Task: estimate the PBE+D3(BJ) result for monoclinic CdHgCl₂Br₂ in P2₁/m, No. 11 (+1.6% uniaxial strain along [010]).
Answer: strain energy per atom 0.385 meV per atom and applied uniaxial stress (σ > 0 for tension) 0.281 GPa

Task: estimate the LDA result for cubic ZrAg in Pm3̄m, No. 221 (remark: doubtful: it includes the strain energy of another functional's geometry).
Answer: energy per atom referenced to the P4/nmm structure 141.5 meV per atom

Q: What does LDA give for hexagonal HfSiC₂ in P6₃mc, No. 186?
A: The hole conductivity effective mass (directional harmonic mean) is 1.044 mₑ.

Task: estimate the PBE result for orthorhombic SnWO₅ in Pmn2₁, No. 31.
Answer: ΔHf -1.72 eV per atom